Computed values

TaMoN2 (space group P-3m1) by optB86b-vdW → average DOS within approximately ±0.2 eV of the Fermi level 0.389 states/eV per atom
WNi (space group P4/mmm, no. 123), (110) surface plane, 7.5 Å thick by DFT (PBEsol) → average DOS within approximately ±0.2 eV of the Fermi level 0.921 states/eV per atom
AgInSTe (space group R3m, no. 160) by PBE+D3(BJ) → average DOS within approximately ±0.2 eV of the Fermi level 0.364 states/eV per atom, average v_F 5.236 10⁵ m/s
Zr3MoN4 (space group P-6m2, no. 187), (11-20) surface plane, 4.7 Å thick by r2SCAN meta-GGA → average DOS within approximately ±0.2 eV of the Fermi level 0.576 states/eV per atom
L12 ScIn3, (111) surface plane, 7.7 Å thick by DFT (PBEsol) → average DOS within approximately ±0.2 eV of the Fermi level 0.674 states/eV per atom
CdGeSe3 (space group R3m, no. 160) by rVV10 → average DOS within approximately ±0.2 eV of the Fermi level 0.652 states/eV per atom
zinc tin antimonide (ZnSnSb2) (space group R3m, no. 160), (11-20) surface plane, 8.9 Å thick by DFT-LDA (remark: doubtful) → average DOS within approximately ±0.2 eV of the Fermi level 0.098 states/eV per atom
MnCo (space group P-6m2), (11-20) surface, 7.3 Å film by r2SCAN meta-GGA (remark: doubtful) → average DOS within approximately ±0.2 eV of the Fermi level 1.850 states/eV per atom
CoFe (space group Cmme, no. 67), (010) surface plane, 4.0 Å thick by DFT (PBE) → average DOS within approximately ±0.2 eV of the Fermi level 0.979 states/eV per atom, electron spin polarization in an energy window around E_F -67.29 %, largest local spin magnetic moment μ_spin 2.743 μB
WMo2 (space group Fmmm, no. 69), (001) surface plane, 19.9 Å thick by DFT (PBEsol) → average DOS within approximately ±0.2 eV of the Fermi level 0.714 states/eV per atom
purple plague (Al2Au) (space group Fm-3m, no. 225), (111) surface plane, 10.4 Å thick by DFT-LDA (remark: doubtful) → average DOS within approximately ±0.2 eV of the Fermi level 0.486 states/eV per atom
cubic zirconium mononitride, (001) surface plane, 6.9 Å thick by DFT (PBE) → average DOS within approximately ±0.2 eV of the Fermi level 0.332 states/eV per atom